DFT results

Fe3CoPd4Ni4 (Pmm2), biaxial ε∥ = +1.6%, (001) plane
functional: r2SCAN
calculated E_gap: 0.00 eV

Sc3Ga2AlN6 (Cm), at 8 GPa
functional: HSEsol
calculated lowest direct bandgap: 3.252 eV